Calculated properties

[rev-vdW-DF2] LaAuSb (P3m1): formation energy = -0.93 eV/atom
[PET-OMAD-S (machine-learned potential)] Ta3W4Mo (Pmm2): bulk modulus = 250 GPa
[r2SCAN meta-GGA] MoSi (P2_13): density of states within about 0.2 eV of the Fermi level = 0.632 states/eV per atom
[r2SCAN+D3(BJ)-ATM] Sr4Au2AsP (P2/m): volume = 31.4 Å³/atom